Calculated properties

compound & system & functional & remark & core-level Hf 4f binding-energy shift (relative to the same atom without the defect) [eV] \\
\hline
a-HfO$_2$ on monolayer MoS$_2$ & Hf atom (bonded to 6 O at 2.02 to 2.46 Å; 2.1 Å from the defect's centre; 2.0 Å into the amorphous HfO2 from the interface) at an O dangling bond (backed by one Hf) (charge -1; 2.0 Å into the amorphous HfO2 from the interface) in a stack & HSE06 ΔSCF on HSE06+D3(BJ) geometries & atoms' shifts narrowly missed their lab check; one small model of the interface; the frozen core made Hf's shifts 21% too large in test molecules & -0.21 \\